HISS gives the (010) face of Al2Sr3Ge2 (space group Immm) (7.2 Å slab) an electron work function of 3.35 eV.
OFR2 predicts that S substituting for N (site 5 of 6) in HfZr4NbN6 (space group P3m1) (1 in 18) has a density of states within about 0.4 eV of the Fermi energy of 0.355 states/eV per atom.
HSE12s gives the (100) surface of FeIr2 (space group C2/m) (18.6 Å film) (remark: not the ground state; doubtful) an electron work function of 4.76 eV.
MACE-MPA-0 (machine-learned potential) predicts that Au substituting for Ag in Sc4Ag2CuAl (space group R-3m) (1 in 8) has a substitution energy E_sub of -1.05 eV.
r2SCAN-L gives MgPtCuIn (space group F-43m) a density of states within about 0.2 eV of the Fermi energy of 0.291 states/eV per atom and an avg. Fermi velocity v_F of 11.41 10⁵ m/s.
r2SCAN+D3(BJ) gives an I_Se center in 2H-niobium diselenide (space group P63/mmc) (sublattice concentration 1/16) a substitution energy E_sub of -0.20 eV.
r2SCAN+D3(BJ)-ATM gives a neutral V_Cd center (site 4 of 4) in ZnHgCd4S6 (space group P3m1) (supercell of 36 atoms) (remark: doubtful: the moment doesn't fit the electron count, so bands are partly filled on this k-mesh) a theoretical maximum gap around the Fermi energy of 1.163 eV and a theoretical energy gap between occupied and unoccupied states of 0.000 eV.
DFT-PBEsol predicts that Sn substituting for Pb (site 2 of 2) in Cs3RbCd2Pb2 (space group Pm) (1 in 8) has a substitution energy E_sub of -0.20 eV.